First-principles data

Crystal	Space group	Functional	Remark	ΔE_mix vs. P3̄m1 SrBa₂F₆ and P3̄m1 SrPb₂F₆ [meV atom⁻¹]
trigonal PbBaSrF₆	P3m1, no. 156	WC	doubtful: it includes the strain energy of another functional's geometry	2.806